At the hybrid DFT (HSE06) level, Cd2MgSe4Zn (Cm) shows a calculated VBM–CBM gap of 2.04 eV.
According to optPBE-vdW, TaNbCo4Al6 (I4/mmm) has a calculated VBM–CBM gap of 0.00 eV.
According to hybrid DFT (HSE06), HfO6Ti2 (Cm) has a calculated VBM–CBM gap of 3.98 eV.
At the GW (G0W0 from HSE06) level, CdMgS4Zn2 (P-42m) shows a calculated VBM–CBM gap of 3.71 eV.
At the DFT (r2SCAN) level, AuCaP2Pd (I-4m2) shows a calculated VBM–CBM gap of 0.00 eV.
According to HISS+SOC, PbSeSn2Te2 (C2) has a calculated VBM–CBM gap of 0.35 eV.
According to DFT (r2SCAN), CuF5Rb2 (P4/mmm) (remark: not the ground state; doubtful: the gap is so narrow that the bands may be crossed or inverted) has a calculated VBM–CBM gap of 0.12 eV.
According to DFT (PBEsol), CsErS2 (R-3m) (biaxially strained by +2.4% in the (0001) plane) (remark: doubtful) has a calculated VBM–CBM gap of 0.19 eV.
At the DFT (r2SCAN) level, AsF3 (Ama2) shows a calculated VBM–CBM gap of 5.89 eV.
At the r2SCAN0 level, Mg3O4V (P2/c) (biaxially strained by -2.4% in the (100) plane) shows a calculated VBM–CBM gap of 5.00 eV.
At the GLLB-SC level, BiKTe2 (R3m) (3 GPa) shows a calculated VBM–CBM gap of 2.07 eV.
At the hybrid DFT (HSE06) level, CsCl-type CoSi (Pm-3m) (-0.5% [001] uniaxial strain) shows a calculated VBM–CBM gap of 0.00 eV.
At the DFT (r2SCAN) level, InAlBAs3 (Pmn21) (on the lattice of InAlBP3) shows a calculated VBM–CBM gap of 0.38 eV.
According to DFT (PBEsol), Mg2C3 (Pnnm) has a calculated VBM–CBM gap of 1.57 eV.
At the hybrid DFT (HSE06) level, C4MoTi3 (R-3m) shows a calculated VBM–CBM gap of 0.00 eV.
According to HISS+SOC, NbRu6Ta (P4/mmm) has a calculated VBM–CBM gap of 0.00 eV.
According to hybrid DFT (HSE06), Ba3O8Ta2 (R-3m) has a calculated VBM–CBM gap of 6.06 eV.
According to PBE0, In4Al2PBi5 (P3m1) (on the lattice of In4Al2PSb5) (remark: doubtful) has a calculated VBM–CBM gap of 0.19 eV.
At the hybrid DFT (HSE06) level, InTa3 (P4/mmm) (biaxially strained by +1.2% in the (100) plane) shows a calculated VBM–CBM gap of 0.00 eV.
According to LDA (VWN), LiCdBiF6 (P3) has a calculated VBM–CBM gap of 4.30 eV.
At the hybrid DFT (HSE06) level, CaGa3LiRu (R3m) (biaxially strained by -0.75% in the (0001) plane) shows a calculated VBM–CBM gap of 0.00 eV.
According to hybrid DFT (HSE06), fluorite-type PtSn2 (Fm-3m) (biaxially strained by +2.4% in the (110) plane) has a calculated VBM–CBM gap of 0.00 eV.
According to HSE06+D3(BJ), BrI3MgZn (P1) has a calculated VBM–CBM gap of 4.44 eV.
At the DD-r2SCANH level, InAlO3 (Cmc21) shows a calculated VBM–CBM gap of 5.64 eV.
At the HISS+SOC level, S6TaZr2 (P-3m1) (cell parameters taken from TaZr2Se6) shows a calculated VBM–CBM gap of 0.00 eV.
According to HSE06+D3(BJ), TiMoSSe3 (P3m1) (+1.6% biaxial strain in the (0001) plane, other dimensions held) has a calculated VBM–CBM gap of 0.00 eV.
According to DD-RSH-CAM, BaSr2CaSe4 (P2/m) has a calculated VBM–CBM gap of 3.60 eV.
According to hybrid DFT (HSE06), Br2Fr (C2/m) has a calculated VBM–CBM gap of 3.20 eV.
According to MS0, Ga5P4Bi (R3m) has a calculated VBM–CBM gap of 0.00 eV.
At the SG4 level, MgTe2Zn (I-42d) shows a calculated VBM–CBM gap of 1.80 eV.
At the hybrid DFT (HSE06) level, In2Ga3P3As2 (R3m) (+1.5% biaxial strain in the (11-20) plane) shows a calculated VBM–CBM gap of 0.69 eV.
According to hybrid DFT (HSE06), SeZr (Pnma) (cell parameters taken from TiSe) has a calculated VBM–CBM gap of 0.00 eV.